Simulation summary

Ba3Rh6Zn2Cd (C2/m) / r²SCAN+SOC (remark: doubtful: it includes the strain energy of another functional's geometry) / ΔH_mix relative to BaRh2Zn (R-3m) and BaRh2Cd (R-3m) 8.156 meV per atom
Ba3Rh6ZnCd2 (C2/m) / LDA (remark: doubtful: it includes the strain energy of another functional's geometry) / ΔH_mix relative to BaRh2Zn (R-3m) and BaRh2Cd (R-3m) 5.233 meV per atom